First-principles data

W2V6TiTa3 (R3m) was studied in r2SCAN+SOC (remark: doubtful: it includes the strain energy of another functional's geometry), where its E_mix (ref. Ta2V3W and Ti2V3W, both R-3m) equals 0.657 meV/atom.